Computed values

1. the aqueous equilibrium [TiO(H2O)5]²⁺ + C2H5NO2 ⇌ [Ti(C2H4NO2)(OH)(H2O)3]²⁺ + 2 H2O, ligand, in any protonation state: acetohydroxamate: ωB97M-V/SMD//B3LYP-D4 with 12 explicit outer waters (remark: not checked against measurements, and ωB97M-V/SMD's mean absolute error on binding constants is 2.5 log units) log10(K$_{eq}$) at T = 25 °C 5.5, ΔG° of reaction at 25 °C -31.5 kJ/mol
2. amorphous In-Ga-Zn oxide (In:Ga:Zn = 3:2:1), O atom (bonded to 1 In and 2 Zn; 2.82 Å from the defect) at interstitial H (charge +1; as a hydroxyl; nearest metals Ga at 2.4 Å, Zn at 2.5 Å, Ga at 2.8 Å, Zn at 2.9 Å and Ga at 3.1 Å): LAK on r²SCAN geometries (remark: such values missed their lab check; a learned potential made the glass) C_Q (e²qQ/h) of ¹⁷O -4.06 MHz
3. zinc blende Si$_{0.5}$Ge$_{0.5}$, F–B defect pair (F$_{i}$–B$_{Ge}$), an ordered alloy, charge -1, spin 1/2, about Cs symmetry, nucleus: Ge with 1 F at 2.24 Å and 3 Si at 2.35 to 2.36 Å, with the most spin: DD-PBE0 on HSE06 geometries (remark: this charge is never the stable one; probably depends on the cell's size; the isotropic part lacks core polarization) a$_{iso}$(⁷³Ge) -57.5 MHz, uniaxial part (A∥ − A$_{iso}$)/2 of the Ge-73 hyperfine tensor -14.1 MHz
4. amorphous Al$_2$O$_3$ film on amorphous In$_3$GaZn$_2$O$_8$, O atom (bonded to 1 H at 1.01 Å, 1 Zn at 2.02 Å and 2 In at 2.12 to 2.41 Å; bonded to the added H; 6.6 Å into the amorphous In3GaZn2O8 from the other interface) at Sn on In's site with added H (charge +2; 7.1 Å into the amorphous In3GaZn2O8 from the interface) in a stack: r²SCAN ΔSCF on HSE06 geometries (remark: atoms' shifts narrowly missed their lab check; one small model of the interface) E$_B$(O 1s, with defect) − E$_B$(O 1s, same atom without defect) 2.35 eV
5. zinc blende Al0.67Sc0.33N with Zn on 2.08% of the cation sites and Si on 2.08% of the cation sites, stress-free, one quasi-random Al30Sc16SiZnN48 cell: r²SCAN+rVV10 cell volume per cation 23.24 Å^3
6. TMS-silylated amorphous SiO$_2$ with 2.1 O-SiMe3 and 2.1 OH per nm², C atom (in C11H20O2; bonded to 4 C; one of 2 alike) of reacted 2,2,6,6-tetramethyl-3,5-heptanedione (enol) (turned into C12H23O2 (with CH3 from the slab, on Si)), coverage 0.69 per nm²: r²SCAN on r²SCAN+rVV10 geometries (remark: one small patch, and a learned potential made the glass; the surface is metastable, as it has a lower form; other products may be lower) ground-state partial charge on C from Bader analysis 0.09 e, Q$_{Bader}$ of C (final state, incl. core-hole charge) -0.98 e, gain in QTAIM electron population of the adsorbate due to the core hole (exaggerates the charge transfer) 0.17, range (max − min) of C 1s shifts over like atoms in the initial-state approximation 0.18 eV
7. ordered AlSb$_{0.125}$As$_{0.875}$ in F$\bar{4}$3m, #216, Re on the Al site (ReAl), an ordered alloy, on the 16e site with 3 As + 1 Sb neighbours at a mean 2.49 Å, with the pure elements as reservoirs: rev-vdW-DF2 with HSE06 band edges (remark: not checked against measurements) formation energy with the Fermi level at midgap 3.94 eV, q minimizing the formation energy E$_f$(q) at E$_F$ = E$_g$/2 above the VBM 0.00 e
8. o-phase Hf$_{0.5}$Zr$_{0.5}$O$_2$(100) on an amorphous SiO$_2$ layer, O atom (bonded to 2 Si at 1.60 to 1.67 Å with an angle of 119°; 4.6 Å from the defect's centre; 1.8 Å into the amorphous SiO2 from the interface) at an O vacancy with 2 La in place of Hf and Zr beside it (charge 0; 0.8 Å into the orthorhombic Hf0.5Zr0.5O2 from the interface) in a stack: HSE06 ΔSCF (remark: atoms' shifts narrowly missed their lab check; one small model of the interface; the alloy is an ordered stand-in; includes a wider rearrangement of the stack; atoms move off their sites; includes this model's interface dipole) ΔE$_B$(O 1s) relative to the mean defect-free o-Hf$_{0.5}$Zr$_{0.5}$O$_2$ line 2.06 eV
9. Sn in I41/amd, white-tin-type structure, in shear on (010) along [001], other stresses relaxed: r2SCAN meta-GGA (remark: this method missed its lab check; so low a stress is rough, and there may be a later peak; the functionals may not fail in the same way) ideal shear strength (ISS) taken as the first peak in true stress 1.49 GPa, theoretical shear strength normalised by the shear modulus 0.055
10. wurtzite CdS, Pt on the Cd site (PtCd): DD-RSH-CAM no-phonon line energy for electron trapping by the defect in charge state +1 1.75 eV, d$_{FC}$ (electron capture, initial charge state +1) 0.40 eV, avg. phonon energy (e⁻ capture at q = +1) 29 meV, Huang–Rhys factor (lower bound) for electron capture in the +1 charge state 13.8, classical nonradiative multiphonon (NMP) barrier for electron capture in charge state +1 1.12 eV, PL peak position for radiative electron capture by the +1 charge state 1.34 eV
11. TaAl$_3$ in I4/mmm, #139, D022 structure, in shear on (001) along [110], other stresses relaxed: r2SCAN meta-GGA (remark: past the first instability in r2SCAN) lowest vibrational frequency of a small supercell strained 21% in shear (rigid translations removed, imaginary shown as negative) -1.27 THz
12. polar orthorhombic (Pca21) Hf0.5Zr0.5O2 with Mg on 6.25% of the cation sites and W on 6.25% of the cation sites, stress-free, one quasi-random Hf14Zr14Mg2W2O64 cell, uniform polarization reversal through the tetragonal structure: DFT-LDA (remark: not checked against measurements; the tetragonal structure is distorted) energy barrier for polarization reversal 43.9 meV per formula unit, ΔE(reversed − initial), same dopant site occupancy -3.2 meV per formula unit, ½ΔP on switching, c-axis component 56.2 μC/cm²
13. hydroxylated monoclinic ZrO2(-111), with 4.5 bridging OH per nm², surface Zr atom (bonded to 8 O; 1.9 Å below the adsorbate-free surface's top heavy atom) beside intact adsorbed SiMe3(OEt), coverage 0.75 per nm²: PBEsol ΔSCF on r²SCAN+rVV10 geometries (remark: its lab check passed, but had no case like this; a bond of the surface opens; less sure for a transition metal in a compound) Zr 3d5/2 binding energy shift relative to the substrate peak 0.14 eV
14. h-BN in P6$_3$/mmc, #194, B antisite on the N site (BN), at the measured lattice, charge -1, spin 1/2, about C3v symmetry: PBEsol on HSE06 geometries total spin population on the B atoms 0.82 electrons, total spin population on the N atoms 0.18 electrons
15. Ru(EtCp)2 adsorbed on bare Ge(100), with buckled dimers (p(2×2)), coverage 0.78 per nm², intact: ωB97M-V//r²SCAN+rVV10 (remark: the same calculation in r2SCAN+rVV10 missed its lab check; partly dissociated, with a bond stretched by over 18%) E$_{slab}$+ads − E$_{slab}$ − E$_{ads}$,free -0.99 eV
16. reaction Ni(dmap)2* → Ni(dmap)* + dmap* on Ni/Si-terminated NiSi(111) precovered with 10.4 O per nm², 1.54 nm² cell, dmap: 1-dimethylamino-2-propoxide: harmonic transition-state theory on r²SCAN+rVV10//rev-vdW-DF2 (remark: the same calculation in rev-vdW-DF2 missed its lab check on clean surfaces' barriers; the surface itself rearranges; the layer rearranges into a lower form than its reference; the layer has a lower arrangement that the search missed; the barrier may be far too high, as the path may not begin at the reactant's lowest pose; counts from the reactant's rearranged layer; the top may be too high, as its layer is in a higher form than the reactant's; may include a further rebuilding of the surface; a lower path may have been missed) lg(k$_{rev}$/s⁻¹) at 300 °C, site-normalised, unit coverages -30.2
17. Mn-decorated Σ13(431)/[$\bar{1}$11] STGB in bcc-Mo, substituting for Mo, 0.99 solute atoms per nm²: PBEsol + Landauer transport (remark: the same calculation in r2SCAN missed its lab check on pure metals' clean boundaries; what a magnetic solute adds depends strongly on the functional; the functionals differ on the solute's moment; may not be converged) change in specific resistance relative to the clean grain boundary 0.009 fΩ m², resistance-area product 0.779 fΩ m², average probability of electron reflection 48.9 %, G/A (Landauer) 0.6271 ×10¹⁵ S/m²
18. amorphous InGaZnO$_4$ cooled from the melt at 3 K/ps, O atom (neighbours Zn at 1.90 Å (which has 5 O), Zn at 2.00 Å (4 O), In at 2.13 Å (5 O); 2.42 Å from the defect) at an O vacancy with one H 2.4 Å away (charge -1; as H on metal; the missing O was bonded to 2 Ga and 1 Zn; the metals nearest to the vacant site are Zn at 1.4 Å, Ga at 1.4 Å, Ga at 2.0 Å, Zn at 3.4 Å and Zn at 3.7 Å): HSE06 ΔSCF on r²SCAN geometries (remark: not checked against measurements; a learned potential made the glass; it may ionize in a larger cell; metals trap two of the electrons, and in HSE06 such forms are almost never as stable as charge +1; without the cell's charged background, about 0.2 eV higher per unit of positive charge) O 1s XPS binding energy shift vs. the mean over O atoms in the defect-free film -1.24 eV
19. regular O atom near the interface of Al2O3 on As-terminated In0.5Ga0.5As(001), 1.0 Å into the amorphous Al2O3 from interface 1, the upper As-terminated (001) face of In0.5Ga0.5As against Al2O3, total charge +1, reaction: H in a bond of the channel → H on the interface's O: r²SCAN + harmonic transition-state theory (remark: one path at one site in one model; only H's modes are counted; no tunnelling; not checked against measurements) hydrogen-to-deuterium isotope effect on the forward reaction rate at 125 °C 2.2, hydrogen-to-deuterium isotope effect on the forward reaction rate at 400 °C 1.7, k$_H$/k$_D$ for the reverse reaction at 125 °C 5.2, k$_H$/k$_D$ for the reverse reaction at 400 °C 2.7
20. Ti at the Σ5 (001) twist grain boundary in fcc Cu, substituting for Cu, 1.56 solute atoms per nm²: r2SCAN meta-GGA minimum Ti-Cu distance 2.65 Å, QTAIM (Bader) atomic charge of the Ti solute 1.41 e, normal expansion relative to the clean grain boundary 0.07 Å
21. 4H-SiC, S–Ga defect pair (SC–GaSi), 4H polytype, charge 0, Cs symmetry, atom: the defect's S, with 3 Si and 1 Ga as neighbours: r2SCAN meta-GGA single-atom spring constant k$_{max}$ along the stiffest direction with all other atoms clamped 21.1 eV/Å², on-site force constant along the intermediate principal axis (all other atoms fixed) 19.5 eV/Å², on-site force constant along the softest direction (all other atoms fixed) 16.0 eV/Å²
22. bare p(2×2) buckled-dimer (100) surface of silicon modified by adding 5.1 HBr per square nanometer, recoil ejection of SiHBr from the surface, kick along the outward normal to the group SiHBr as a whole, which has 2 Si-Si bonds to the surface and whose Si lies 2.12 Å below the highest atom, 1.18 nm² cell at 0 K, one trajectory after a recoil of 10.37 eV: r²SCAN molecular dynamics Δz of SiHBr at 13.53 fs 0.570 Å, Δz of SiHBr at 26.5 fs 1.07 Å, Δz of SiHBr at 39.7 fs 1.53 Å, Δz of SiHBr at 57.3 fs 2.06 Å, Δz of SiHBr at 74.9 fs 2.51 Å, Δz of SiHBr at 96.9 fs 3.02 Å
23. beta-Si$_3$N$_4$ in P6$_3$/m, #176, Hg on the Si site (HgSi), charge -3, spin 1/2, about Cs symmetry, nucleus: N with 2 Si at 1.64 Å and 1 Hg at 2.42 Å, 2.42 Å from the atom with the most spin, mean of 2 alike: PBEsol on HSE06 geometries (remark: this charge is never the stable one) isotropic hyperfine parameter A$_{iso}$ of ¹⁴N 4.09 MHz, ¹⁴N dipolar HFCC A$_{dip}$ (A∥ = A$_{iso}$ + 2A_dip) 1.94 MHz, ¹⁴N nuclear quadrupole coupling constant -1.58 MHz, net unpaired spin inside the atomic Voronoi polyhedron 0.039 electrons
24. surface reaction CH$_3$CCH_ads → CH$_2$CCH_ads + H_ads on single-crystal Rh(100): rev-vdW-DF2 (remark: this method missed its lab check) energy barrier for the surface reaction from the adsorbed initial state 0.55 eV, energy of the activated complex relative to the reactant in the gas phase -2.75 eV